Simulation summary

## TaMoCN [P3m1, No. 156], neutral nitrogen self-interstitial, 32-atom supercell
DFT (r2SCAN) results
density of states within about 0.4 eV of the Fermi level: 0.301 states/eV per atom

## rhombohedral LaCuO₃
DFT (PBEsol) results
density of states within about 0.4 eV of the Fermi level: 0.264 states/eV per atom